DFT results

Q: What does ωB97X-D3(BJ) give for gaseous MoCl5(thf)⁻ (triplet, anion of: pentachloro(tetrahydrofuran)molybdenum)?
A: The Hirshfeld charge q(Mo) is 0.53 e, the minimum Hirshfeld atomic charge q(Cl) is -0.37 e, the highest q<sub>Hirshfeld</sub> among the Cl atoms is -0.25 e, the net Hirshfeld charge of the tetrahydrofuran ligand is 0.07 e, the Mo Hirshfeld spin population is 1.63 and the lowest Hirshfeld spin population (N<sub>α</sub> − N<sub>β</sub>) on one Cl atom is 0.04.